trigonal Zn2CaSb2 (#164), (10-11) surface, 6.9 Å thin film / DFT-r2SCAN (remark: doubtful: it includes the strain energy of another functional's geometry) / surface formation energy: 0.35 J m⁻²
t-zirconium oxide, (100) surface, 12.7 Å thin film / SevenNet-l3i5 (machine-learned potential) / surface formation energy: 1.12 J m⁻²; vs expt.: ZrO2 (tetragonal, P42/nmc): mean surface energy 0.9 J/m² (powder, nanostructure, surface enthalpy, nanocrystalline, area from XRD crystallite size, oxide melt solution calorimetry)
beta-Sn3N4 (P63/m), (0001) surface, 6.9 Å film / rev-vdW-DF2 (remark: doubtful: it includes the strain energy of another functional's geometry) / surface formation energy: 1.63 J m⁻²
hexagonal AuLi2P (#194), (0001) surface, 11.7 Å thin film / DFT-PBEsol (remark: doubtful: it includes the strain energy of another functional's geometry) / surface formation energy: 0.45 J m⁻²
PdNiSi2 (P21), (001) surface, 9.3 Å film / DFT-PBE (remark: doubtful: it includes the strain energy of another functional's geometry) / surface formation energy: 0.59 J m⁻²
tetragonal CuAgTi4 (#123), (110) surface, 8.2 Å thin film / DFT-r2SCAN (remark: doubtful: it includes the strain energy of another functional's geometry) / surface formation energy: 2.11 J m⁻²
monoclinic Al5Co2 (#12), (110) surface, 10.4 Å thin film / DFT-r2SCAN (remark: doubtful: it includes the strain energy of another functional's geometry) / surface formation energy: 1.89 J m⁻²
hexagonal Nb3CN2 (#187), (11-20) surface, 6.0 Å thin film / r2SCAN+D3(BJ) (remark: doubtful: it includes the strain energy of another functional's geometry) / surface formation energy: 3.36 J m⁻²
HfZrN2 (P4/mmm), (110) surface, 9.0 Å film / DFT-PBE (remark: doubtful: it includes the strain energy of another functional's geometry) / surface formation energy: 1.50 J m⁻²
tetragonal Cu2HfSc (#123), (110) surface, 4.5 Å thin film / DFT-r2SCAN / surface formation energy: 1.62 J m⁻²
orthorhombic Ga2In3P3As2 (#44), (100) surface, 8.3 Å thin film / RPBE (remark: doubtful: it includes the strain energy of another functional's geometry) / surface formation energy: 0.44 J m⁻²
TiSi (Cmmm), (010) surface, 4.1 Å film / WC (remark: doubtful: it includes the strain energy of another functional's geometry) / surface formation energy: 1.33 J m⁻²
orthorhombic FeCo (#65), (010) surface, 8.1 Å thin film / DFT-PBE / surface formation energy: 2.28 J m⁻²
tetragonal ZnBeO2 (#122), (110) surface, 6.0 Å thin film / PET-MAD-S 1.6 (machine-learned potential) / surface formation energy: 1.28 J m⁻²
monoclinic ZnCd3S2Se2 (#8), (010) surface, 10.4 Å thin film / DFT-r2SCAN (remark: doubtful: it includes the strain energy of another functional's geometry) / surface formation energy: 0.38 J m⁻²
monoclinic GaAlO3 (C2/m), (100) surface, 11.7 Å film / rSCAN (remark: doubtful: it includes the strain energy of another functional's geometry) / surface formation energy: 0.83 J m⁻²
rhombohedral Ti2CO (#166), (11-20) surface, 9.0 Å thin film / DFT-PBE (remark: doubtful: it includes the strain energy of another functional's geometry) / surface formation energy: 2.55 J m⁻²
hexagonal NbNaSeS (#187), (11-20) surface, 6.8 Å thin film / PET-MAD-S 1.6 (machine-learned potential) / surface formation energy: 1.11 J m⁻²
trigonal ordered Mg0.5Zn0.5O (#156), (11-20) surface, 9.9 Å thin film / SevenNet-0 (machine-learned potential) / surface formation energy: 1.13 J m⁻²
SiC (P63/mmc), (10-10) surface, 5.0 Å film / non-SCC DFTB (tight binding) / surface formation energy: 1.44 J m⁻²; vs expt.: SiC (hexagonal, P63mc): mean surface energy 3 J/m²
AuAg3 (R-3m), (11-20) surface, 7.4 Å film / DFT-PBE / surface formation energy: 0.88 J m⁻²
δ-tungsten mononitride (#187), (11-20) surface, 7.1 Å thin film / DFT-PBEsol / surface formation energy: 2.13 J m⁻²
rhombohedral GaInNSb (#160), (11-20) surface, 5.8 Å thin film / DFT-PBEsol / surface formation energy: 0.50 J m⁻²
AlB2-type YB2 (P6/mmm), (11-20) surface, 8.2 Å film / DFT-PBEsol / surface formation energy: 2.29 J m⁻²